According to GGA-PBEsol, tetragonal PtTi2(100) surface (space group I4/mmm) (film 7.8 angstroms in thickness) has a γ_surf of 2.51 J/m2.